DFT results

DFT (PBEsol) gives wz-Al₀.₆₇Sc₀.₃₃N:Ca,Ti with 8.33% Ca and 8.33% Ti as percentages of all cation sites (stress-free, one quasi-random Al24Sc16Ti4Ca4N48 cell, single domain) (remark: not checked against measurements) a piezoelectric tensor component e31 of -0.72 C m⁻², a piezoelectric tensor component e15 of -0.19 C m⁻² and a piezoelectric modulus e31,f of a laterally clamped film of -4.03 C m⁻².
DFT (r2SCAN) gives wurtzite ZnO doped with Sc (8.33% of cation sites), charge-compensated by cation vacancies (4.17% of cation sites) (stress-free, one quasi-random Zn42Sc4O48 cell, single domain) (remark: not checked against measurements) a piezoelectric tensor component e31 of -0.50 C m⁻², a piezoelectric tensor component e15 of -0.39 C m⁻² and a piezoelectric modulus e31,f of a laterally clamped film of -1.80 C m⁻².